DFT results

DFT (r2SCAN) run on Pt2Si in P-62m finished: computed band gap = 0.00 eV
r2SCAN+rVV10 run on CuCl(110) [F-43m]/Gd2O3(110) [Ia-3] stack finished: work of separation = 1.16 J/m², shortest distance across = 1.84 Å, interface dipole = 2.81 eV
HSE06+SOC run on Ga0.875In0.125As/MgS on a (110) GaAs substrate (remark: this method failed a lab check: barrier for electrons) finished: electron barrier from the first layer into the second = 0.697 eV
DFT (r2SCAN) run on MnFe5RhPt in P4mm finished: largest atomic moment = 3.96 μB, magnetisation = 2.20 T, size of the spin polarisation at Fermi level = 36 %, lead of parallel spins over the best other order = 15 meV per magnetic atom